PBEsol run on Ir (space group Fm-3m), jump of one solute W atom into a neighboring Ir vacancy, 2.72 Å jump with fractional vector 0, 0.5, 0.5 (remark: not checked against measurements) finished: saddle-point energy relative to the initial state = 3.16 eV
HSE06 on r²SCAN geometries run on amorphous InGaZnO4 (cooled at 270 K/ps), O atom (neighbours Ga at 1.90 Å (which has 3 O), Zn at 1.97 Å (5 O), Ga at 2.02 Å (4 O), In at 2.19 Å (6 O); 3.03 Å from the defect) at an O vacancy (charge +1; the missing O was bonded to 2 In and 1 Ga; nearest metals Ga at 1.8 Å, In at 2.0 Å, In at 2.5 Å, Ga at 3.5 Å and In at 3.5 Å) (remark: not checked against measurements; a learned potential made the glass; this form is never the stable one in HSE06) finished: contact hyperfine parameter for O-17 = -50.9 MHz, ¹⁷O HFC tensor principal value of least magnitude = -42.0 MHz, principal ¹⁷O hyperfine coupling constant of intermediate magnitude = -42.4 MHz, ¹⁷O hyperfine tensor eigenvalue of greatest magnitude = -68.3 MHz
r²SCAN run on silicon carbide (space group F-43m), positive Frank partial dislocation, b = 1/3⟨111⟩, ξ = ⟨110⟩, SF plane (111), best core geometry from the search, dipole configuration under periodic boundary conditions, core spacing 15 Å (remark: not checked against measurements) finished: elastic energy prefactor Kb²/(4π) of the dislocation line = 0.790 eV/Å, average excess volume per unit length of the C-core and Si-core dislocations = 2.0 Å³/Å
B2GP-PLYP-D3(BJ)//ωB97X-D3(BJ) run on gaseous Ir(acac), name: (acetylacetonato)iridium (remark: not checked against measurements; spin-contaminated) finished: electron affinity (vertical) = 0.06 eV
r²SCAN+rVV10 run on a-SiO2 with an OH site density of 4.1 sites/nm², MoCl5 adsorbed on a full inhibitor layer of HCOOH (bound by HCOOH + OH* → CHO2* + H2O; 4.1 per nm²), less one molecule per cell,, 1.45 nm² of surface per supercell (remark: not checked against measurements; one patch of a glass that a learned potential made; the slab has a lower form) finished: adsorption energy of the intact molecule, negative when bound = -0.98 eV
PBEsol run on Ti_5 supported on non-terminated Si(100) with a p(2×2) buckled-dimer structure, lowest-energy isomer identified, without surface reaction (remark: the same calculation in r2SCAN+rVV10 missed its lab check; an atom lies within the surface; a larger cell may hold a lower, longer shape; rests on an intact structure that is metastable against reacting with the surface; the flat form isn't level) finished: energy per atom to break the cluster up completely into isolated adatoms on the surface = -0.13 eV, energy per atom relative to the bulk metal = -0.03 eV, average energy per atom needed to remove all atoms of the cluster from the surface to vacuum as free atoms = 5.85 eV, splitting energy into 3-atom + 2-atom adsorbed clusters = 1.01 eV
ωB97M(2)//PBE0-D3(BJ) run on the gas-phase reaction InCl3(PH3) → InCl3 + PH3 (remark: this method missed its lab check) finished: bond dissociation energy at 298 K (as an enthalpy) = 68.2 kJ mol⁻¹
transition-state theory on rev-vdW-DF2//r²SCAN+rVV10 run on clean C54-TiSi2(001), reaction HfCl4 → HfCl3* + Cl* at a full inhibitor layer of acetic acid (bound by AcOH → C2H3O2* + H*; 3.2 per nm²), 10 Pa gas pressure, 1.57 nm² cell (remark: not checked against measurements; from a constrained structure, not a true saddle; the product can fall back, so it assumes a further step that takes 1 s; the slab has a lower form; with estimated vibrations) finished: lg(r_net / s⁻¹) per site, competing pathways excluded, T = 150 °C = -2.7, lg(r_net / s⁻¹) per site, competing pathways excluded, T = 250 °C = -2.7, lg(r_net / s⁻¹) per site, competing pathways excluded, T = 350 °C = -4.3
r²SCAN run on amorphous In-Ga-Zn oxide (In:Ga:Zn = 2:2:1), In atom (bonded to 5 O; 3.58 Å from the defect) at interstitial H (charge -1; as a hydroxyl; nearest metals In at 2.5 Å, Zn at 2.5 Å, In at 2.9 Å, Zn at 3.0 Å and In at 3.2 Å) (remark: not checked against measurements; a learned potential made the glass; metals trap two of the electrons, and in HSE06 such forms are almost never as stable as charge +1; includes a lasting rearrangement of the glass; without the cell's charged background, about 0.2 eV higher per unit of positive charge; with the core hole its sign may differ) finished: initial-state ΔBE(In 1s) vs. the In mean in the defect-free film = -0.39 eV, In 1s binding energy shift in the initial-state approximation, relative to the same atom without the defect = -0.18 eV
RPBE-D3//r²SCAN+rVV10 run on trimethyl(pyrrolidino)silane adsorbed on bare α-MoO3(010), coverage 0.77 per nm², reacted: its Si on 1 O, rearranged, and in the adsorbate 1 Si-C bond opened and 1 C-N bond formed (remark: not checked against measurements; electrons probably enter the slab's conduction band, so it's sensitive to the cell and method; other products may be lower) finished: reactive adsorption energy from the gas (negative if exothermic) = -2.06 eV
r²SCAN run on amorphous In-Ga-Zn oxide (In:Ga:Zn = 3:2:1), O atom (bonded to 1 In, 1 Ga and 1 Zn; to 1 In and 2 Ga without the defect; 3.13 Å from the defect) at an O vacancy (charge +2; the missing O was bonded to 3 In and 1 Ga; nearest metals Ga at 2.1 Å, In at 2.3 Å, In at 2.4 Å, In at 2.8 Å and Zn at 2.9 Å) (remark: not checked against measurements; a learned potential made the glass; includes a lasting rearrangement of the glass; without the cell's charged background, about 0.2 eV higher per unit of positive charge; with the core hole its sign may differ) finished: initial-state ΔBE(O 1s) vs. the O mean in the defect-free film = -0.28 eV, O 1s binding energy shift in the initial-state approximation, relative to the same atom without the defect = -0.67 eV
r²SCAN run on amorphous In-Ga-Zn oxide (In:Ga:Zn = 5:1:3), Zn atom (with a share of the trapped electrons; neighbours O at 1.89, 2.01 and 2.03 Å; nearest metal In at 2.64 Å; 3.81 Å from the defect) at interstitial H (charge -1; as a hydroxyl; nearest metals Ga at 2.4 Å, Ga at 2.5 Å, In at 2.6 Å, Zn at 3.0 Å and In at 3.1 Å) (remark: not checked against measurements; a learned potential made the glass; it may ionize in a larger cell; metals trap two of the electrons, and in HSE06 such forms are almost never as stable as charge +1; includes a lasting rearrangement of the glass; without the cell's charged background, about 0.2 eV higher per unit of positive charge; with the core hole its sign may differ) finished: initial-state ΔBE(Zn 1s) vs. the Zn mean in the defect-free film = 0.66 eV, Zn 1s binding energy shift in the initial-state approximation, relative to the same atom without the defect = 0.50 eV
ωB97X-D3(BJ) run on gaseous RuH(SiH3)(tmm)(CO)2, tmm: trimethylenemethane (remark: a species has a lower, rearranged form) finished: molecular dipole moment = 1.78 D
HSE06 ΔSCF on r²SCAN geometries run on a-InGaZnO (In:Ga:Zn = 4:2:3), O atom (neighbours In at 2.08 Å (which has 4 O), In at 2.09 Å (5 O), In at 2.21 Å (6 O); 2.28 Å from the defect) at an O vacancy (charge +2; the missing O was bonded to 4 In; nearest metals In at 2.3 Å, In at 2.3 Å, In at 2.6 Å, In at 2.6 Å and In at 3.3 Å) (remark: not checked against measurements; a learned potential made the glass; without the cell's charged background, about 0.2 eV higher per unit of positive charge) finished: EB(O 1s) − ⟨EB(O 1s, defect-free film)⟩ = 0.06 eV
optB88-vdW//rev-vdW-DF2 run on TiNI_ad → TiI_ad + N_ad on TiN(100) (mixed N and Ti termination) (remark: the same calculation in rev-vdW-DF2 missed its lab check) finished: transition-state energy relative to the adsorbed reactant = 3.19 eV
scalar-relativistic ωB97M-V run on Ne + Au system (two neutral atoms in free space), ΔE = E_pair − ΣE_atom, lowest electronic state identified (remark: not checked against measurements) finished: potential energy of interaction with the atoms 0.6 Å apart = 660.3 eV, potential energy of interaction with the atoms 0.7 Å apart = 385.9 eV, potential energy of interaction with the atoms 0.8 Å apart = 235.5 eV, potential energy of interaction with the atoms 0.9 Å apart = 147.4 eV, potential energy of interaction with the atoms 1 Å apart = 93.46 eV, potential energy of interaction with the atoms 1.1 Å apart = 59.92 eV